{"formula": "hexagonal LuH3O3", "sg": "#173", "case": "Sr on the Lu site (Sr(Lu)), 1 in 4", "xc": "r2SCAN meta-GGA", "cell spin magnetic moment [μB]": 0.958, "largest single-site spin moment (m_max) [μB]": 0.082}
{"formula": "trigonal Ga5Al3N8", "sg": "#156", "case": "Mn on the Al site (Mn(Al)) (site 1 of 3), 11.1% Mn", "xc": "GGA-PBEsol", "cell spin magnetic moment [μB]": 3.995, "largest single-site spin moment (m_max) [μB]": 3.406}